compound & space group & case & theory & result \\
\hline
barium titanium oxide Ba₃Ti₂O₇ & Fmm2 & at 7.5 gigapascals & r2SCAN & calculated direct gap E_g,dir 2.413 eV \\
lutetium gallium oxide LuGaO₃ & R3̄c & - & HSE06 & calculated direct gap E_g,dir 5.600 eV; directional harmonic mean hole mass ⟨1/m_h*⟩⁻¹ 1.125 mₑ \\
LiSbTe2 & R-3m & - & HSE06 & calculated direct gap E_g,dir 1.215 eV \\
Rb2LuSbTe4 & P2/m & - & DSH & calculated direct gap E_g,dir 1.976 eV \\